First-principles data

formula & system & functional & remark & result \\
\hline
amorphous Si$_3$N$_4$ film surface with NH$_2$ and NH site densities of 4.3 and 4.3 nm⁻², respectively & tetrakis(dimethylamido)hafnium adsorbed, surface cell area 1.16 nm² & r2SCAN+rVV10 & one patch of a glass that a learned potential made; the adsorbed molecule has a nearly broken bond; the slab has a lower form & change in surface dipole moment per simulation cell upon adsorption (positive when its positive end faces outward) -0.11 e Å; ZPE correction to the adsorption energy 0.18 eV; harmonic ΔS of adsorption at 250 °C and 1 bar -301 J/(mol K) \\
amorphous SiO$_2$ surface with 4.1 F atoms per nm² & tricarbonyl(trimethylenemethane)ruthenium adsorbed, surface cell area 1.45 nm² & r2SCAN+rVV10 & one patch of a glass that a learned potential made; the slab has a lower form & change in surface dipole moment per simulation cell upon adsorption (positive when its positive end faces outward) 0.10 e Å; ZPE correction to the adsorption energy 0.03 eV; harmonic ΔS of adsorption at 250 °C and 1 bar -178 J/(mol K) \\
Mo(110) (clean surface) & trimethylgallium adsorbed, surface cell area 1.12 nm² & r2SCAN+rVV10 & a lower, reacted state exists & change in surface dipole moment per simulation cell upon adsorption (positive when its positive end faces outward) 0.39 e Å; work function change ΔΦ on adsorption -0.66 eV; ZPE correction to the adsorption energy -0.02 eV; harmonic ΔS of adsorption at 250 °C and 1 bar -213 J/(mol K) \\
amorphous Al2O3 with 7.2 OH per nm² & dicarbonyl(methylcyclopentadienyl)(nitrosyl)molybdenum adsorbed, 1.11 nm² cell & r2SCAN+rVV10 & one patch of a glass that a learned potential made; the slab has a lower form & change in surface dipole moment per simulation cell upon adsorption (positive when its positive end faces outward) 0.31 e Å; ZPE correction to the adsorption energy 0.03 eV; harmonic ΔS of adsorption at 250 °C and 1 bar -201 J/(mol K) \\
bare TiN(100) & pyrrole adsorbed, 1.16 nm² cell & r2SCAN+rVV10 & - & change in surface dipole moment per simulation cell upon adsorption (positive when its positive end faces outward) 0.22 e Å; work function change ΔΦ on adsorption -0.35 eV; ZPE correction to the adsorption energy 0.03 eV; harmonic ΔS of adsorption at 250 °C and 1 bar -151 J/(mol K) \\
Cu(111) (clean surface) & (dimethylamino)dimethyl(octyl)silane adsorbed, surface cell area 1.48 nm² & r2SCAN+rVV10 & crowded by its periodic images & change in surface dipole moment per simulation cell upon adsorption (positive when its positive end faces outward) 0.91 e Å; work function change ΔΦ on adsorption -1.11 eV; ZPE correction to the adsorption energy -0.05 eV; harmonic ΔS of adsorption at 250 °C and 1 bar -243 J/(mol K) \\
Si(100)-(2×1), with one H on each dimer atom & bis(ethylbenzene)molybdenum adsorbed, 1.18 nm² cell & r2SCAN+rVV10 & an electron probably moves on adsorption; crowded by its periodic images & change in surface dipole moment per simulation cell upon adsorption (positive when its positive end faces outward) 0.33 e Å; ZPE correction to the adsorption energy 0.01 eV; harmonic ΔS of adsorption at 250 °C and 1 bar -188 J/(mol K) \\